Simulation summary

At the DFT-HSE06 level, NbOCl2 (C2) shows a calculated E_gap of 1.85 eV.

At the DFT-r2SCAN level, monoclinic Y3BiS6 (P21/m) shows an average QTAIM atomic volume of Y of 14.6 Å³, an average QTAIM atomic volume of Bi of 21.7 Å³ and an average QTAIM atomic volume of S of 29.1 Å³.